DFT results

Within r2SCAN+rVV10, In adatom on free-standing 1H-WSe2 monolayer with a WSe_6 vacancy, one W removed with all six nearest Se (remark: not checked against measurements; the empty opening is metastable; the atom falls into the opening, which then holds it; leaving the opening costs more) is found to have a barrier to pass through the sheet from where it lands of 0.00 eV. Within RPBE on r2SCAN+rVV10 geometries, single Li atom on freestanding 1T-PtS2 monolayer with one S vacancy in the top S layer (remark: not checked against measurements) is found to have a barrier to pass through the sheet from where it lands (from above) of 1.94 eV and a barrier to pass through the sheet from where it lands (from below) of 2.01 eV. Within rev-vdW-DF2 on r2SCAN+rVV10 geometries, a single N atom on a pristine freestanding 1H-WS2 monolayer (remark: r2SCAN+rVV10 missed the one such barrier measured; bonds of the sheet break open; a trap on the path costs more to leave; the atom probably desorbs more easily than it passes; partly strain, at r2SCAN+rVV10's lattice constant) is found to have a barrier to pass through the sheet from where it lands of 1.18 eV. one Ga atom on free-standing monolayer h-BN with a single B vacancy whose 3 rim atoms are replaced by O was studied in HSE06+rVV10 on r2SCAN+rVV10 geometries (remark: not checked against measurements), where its barrier to pass through the sheet from where it lands equals 3.32 eV. Within RPBE on r2SCAN+rVV10 geometries, Pt adatom on free-standing graphene with a divacancy having 4 edge C atoms substituted by O (remark: not checked against measurements) is found to have a barrier to pass through the sheet from where it lands of 2.34 eV. Within RPBE on r2SCAN+rVV10 geometries, single Fe atom on freestanding 1T-PtS2 monolayer with one S vacancy in the top S layer (remark: not checked against measurements; assumes that the spin changes freely) is found to have a barrier to pass through the sheet from where it lands (from above) of 1.82 eV and a barrier to pass through the sheet from where it lands (from below) of 1.31 eV. Within HSE06+rVV10 on r2SCAN+rVV10 geometries, lone Ni atom on a substrate-free pristine 1T-PtS2 single layer (remark: not checked against measurements; may not be converged) is found to have a barrier to pass through the sheet from where it lands of 1.87 eV. Within HSE06+rVV10 on r2SCAN+rVV10 geometries, isolated Co atom on defective free-standing ML 1H-MoTe2 (one V_Te, upper Te sublayer) (remark: not checked against measurements; assumes that the spin changes freely) is found to have a barrier to pass through the sheet from where it lands (from above) of 2.08 eV and a barrier to pass through the sheet from where it lands (from below) of 0.22 eV. lone ruthenium atom on a free-standing one-layer 1T-PtSe2 membrane with two Se vacancies, one in each face and as near each other as possible was studied in HSE06+rVV10 on r2SCAN+rVV10 geometries (remark: not checked against measurements; leaving the opening costs more), where its barrier to pass through the sheet from where it lands equals 1.44 eV. Within rev-vdW-DF2 on r2SCAN+rVV10 geometries, one Sc atom on free-standing monolayer 1T-PtSe2 with one Se vacancy in the upper face (remark: not checked against measurements; from below, a trap on the path costs more to leave; leaving the opening costs more) is found to have a barrier to pass through the sheet from where it lands (from above) of 1.11 eV and a barrier to pass through the sheet from where it lands (from below) of 0.07 eV. Within rev-vdW-DF2 on r2SCAN+rVV10 geometries, Pd adatom on freestanding perfect graphene, biaxially stretched by 4% (remark: not checked against measurements) is found to have a barrier to pass through the sheet from where it lands of 9.14 eV. 1H-WSe2 monolayer, free-standing, with two side-by-side Se vacancies in the upper Se plane and one Co atom was studied in HSE06+rVV10 on r2SCAN+rVV10 geometries (remark: not checked against measurements; assumes that the spin changes freely), where its barrier to pass through the sheet from where it lands (from above) equals 2.39 eV and its barrier to pass through the sheet from where it lands (from below) equals 0.74 eV. Pd adatom on free-standing 1H-WSe2 monolayer with a WSe_6 vacancy, one W removed with all six nearest Se was studied in RPBE on r2SCAN+rVV10 geometries (remark: not checked against measurements; the empty opening is metastable; leaving the opening costs more; this method shows no barrier at that structure), where its barrier to pass through the sheet from where it lands equals -0.01 eV. lone Nb atom on a substrate-free pristine 1T-HfS2 single layer was studied in HSE06+rVV10 on r2SCAN+rVV10 geometries (remark: not checked against measurements), where its barrier to pass through the sheet from where it lands equals 3.17 eV. one Y atom on free-standing graphene with a single C vacancy whose 3 rim atoms are replaced by N was studied in rev-vdW-DF2 on r2SCAN+rVV10 geometries (remark: not checked against measurements; the highest hop lies on one face, not in the crossing; leaving the opening costs more), where its barrier to pass through the sheet from where it lands equals 3.22 eV. lone Cr atom on a substrate-free pristine 1T-PtS2 single layer was studied in HSE06+rVV10 on r2SCAN+rVV10 geometries (remark: not checked against measurements; a trap on the path costs more to leave; assumes that the spin changes freely), where its barrier to pass through the sheet from where it lands equals 2.09 eV. Within r2SCAN+rVV10, single W atom on free-standing monolayer 1H-MoS2 with one S of the top layer substituted by O (remark: not checked against measurements; the atom pulls one of the sheet's from its place; a trap on the path costs more to leave; assumes that the spin changes freely) is found to have a barrier to pass through the sheet from where it lands (from above) of 1.78 eV and a barrier to pass through the sheet from where it lands (from below) of 3.65 eV. one Fe atom on free-standing pristine hexagonal bilayer SiO2 was studied in rev-vdW-DF2 on r2SCAN+rVV10 geometries (remark: not checked against measurements), where its barrier to pass through the sheet from where it lands equals 0.45 eV. Within r2SCAN+rVV10, a lone Au atom on unsupported monolayer 1H-MoS2 with one S vacancy on the upper face, under 6% in-plane biaxial tension (remark: not checked against measurements; from below, a trap on the path costs more to leave; the highest hop lies on one face, not in the crossing; assumes that the spin changes freely; leaving the opening costs more) is found to have a barrier to pass through the sheet from where it lands (from above) of 2.58 eV and a barrier to pass through the sheet from where it lands (from below) of 0.47 eV. Ni adatom on freestanding h-BN monolayer with a B vacancy, biaxially stretched by 2% was studied in HSE06+rVV10 on r2SCAN+rVV10 geometries (remark: not checked against measurements; leaving the opening costs more), where its barrier to pass through the sheet from where it lands equals 0.74 eV. Within rev-vdW-DF2 on r2SCAN+rVV10 geometries, lone rhodium atom on a free-standing one-layer 1T-PtS2 membrane with two S vacancies, one in each face and as near each other as possible (remark: not checked against measurements; the empty opening is metastable) is found to have a barrier to pass through the sheet from where it lands of 1.70 eV. Cs adatom on a free-standing 1H-MoSe2 monolayer with a V_Se2 column vacancy (top and bottom Se of the same column missing) was studied in HSE06+rVV10 on r2SCAN+rVV10 geometries (remark: not checked against measurements; assumes that the spin changes freely), where its barrier to pass through the sheet from where it lands equals 4.10 eV. Within RPBE on r2SCAN+rVV10 geometries, one Cd atom on free-standing pristine monolayer 1T-PtSe2 (remark: not checked against measurements) is found to have a barrier to pass through the sheet from where it lands of 1.90 eV. a single W atom on unsupported pristine trigonal-prismatic (1H) monolayer WSe2 at 4% equibiaxial tensile strain was studied in rev-vdW-DF2 on r2SCAN+rVV10 geometries (remark: not checked against measurements; the top is a crossing of two electronic states; a trap on the path costs more to leave; assumes that the spin changes freely), where its barrier to pass through the sheet from where it lands equals 0.08 eV.